Computed values

HSE06 gives a neutral vacant tin site (6-fold site) in a sheet of Sn2S3 (30-atom cell) a calculated largest E_g near the Fermi energy of 2.118 eV and a calculated ε(lowest unoccupied) − ε(highest occupied) of 2.118 eV.
HSE06 gives lead on the thallium site in Tl3PO4 (P6_3, #173) (8.33% Pb) a calculated largest E_g near the Fermi energy of 3.171 eV and a calculated ε(lowest unoccupied) − ε(highest occupied) of 0.000 eV.
r²SCAN gives a neutral vacant aluminum site (site 1 of 3) in InGa4Al3N8 (P3m1, #156) (48-atom cell) a calculated largest E_g near the Fermi energy of 0.730 eV and a calculated ε(lowest unoccupied) − ε(highest occupied) of 0.000 eV.
DD-RSH-CAM gives rubidium on the potassium site in KAuH3 (I4/mmm, #139) (1 in 8) a calculated largest E_g near the Fermi energy of 2.836 eV and a calculated ε(lowest unoccupied) − ε(highest occupied) of 2.836 eV.
HSE06+D3(BJ) gives lithium on the mercury site in HgAt2 (P4_2/nmc, #137) (1 in 8) a calculated largest E_g near the Fermi energy of 1.219 eV and a calculated ε(lowest unoccupied) − ε(highest occupied) of 0.000 eV.
LDA predicts that Rb2KNbO4 (I-42m, #121) has a calculated largest E_g near the Fermi energy of 3.038 eV and a calculated ε(lowest unoccupied) − ε(highest occupied) of 3.038 eV.
LDA predicts that a neutral lithium interstitial defect in As2SSe2 (R-3m, #166) (35-atom cell) has a calculated largest E_g near the Fermi energy of 0.421 eV and a calculated ε(lowest unoccupied) − ε(highest occupied) of 0.000 eV. Measurements on undoped As2SSe2 (amorphous) find an optical gap of 1.62 eV (298 K, glass; edge at 15% transmission, 0.178 cm thick (absorption about 8 cm-1), optical transmission).
PBEsol0 predicts that Co substituting for Ta in KTaO3 (Pm-3m) (1 in 8) (remark: doubtful: the moment doesn't fit the electron count, so bands are partly filled on this k-mesh) has a calculated largest E_g near the Fermi energy of 0.590 eV, a calculated ε(lowest unoccupied) − ε(highest occupied) of 0.000 eV, a total spin magnetic moment of the cell of 3.5 μ_B and a maximum spin magnetic moment on a single atom of 2.249 μ_B. Experiment gives KTaO3 (Pm-3m) a band gap of 3.5 eV (n-type).
r2SCAN+D3(BJ)-ATM predicts that indium on the gallium site (site 4 of 5) in Ga5AlNP5 (Pm, #6) (1 in 10) has a calculated largest E_g near the Fermi energy of 0.540 eV and a calculated ε(lowest unoccupied) − ε(highest occupied) of 0.540 eV.
r2SCANh predicts that lithium on the platinum site in K3PtH5 (P4/mbm, #127) (1 in 4) has a calculated largest E_g near the Fermi energy of 2.266 eV, a calculated ε(lowest unoccupied) − ε(highest occupied) of 1.528 eV, a total spin magnetic moment of the cell of 1 μ_B and a maximum spin magnetic moment on a single atom of 0.115 μ_B.
HSE06 predicts that orthorhombic Cu2ZnSiS4 has a calculated largest E_g near the Fermi energy of 2.658 eV and a calculated ε(lowest unoccupied) − ε(highest occupied) of 2.658 eV. Experiment gives it a band gap of 3.1 eV (wurtz-stannite, indirect, E parallel to c, extrapolated to 0 K).
HSE06 predicts that a 2D sheet of GeO has a calculated largest E_g near the Fermi energy of 3.699 eV and a calculated ε(lowest unoccupied) − ε(highest occupied) of 3.699 eV.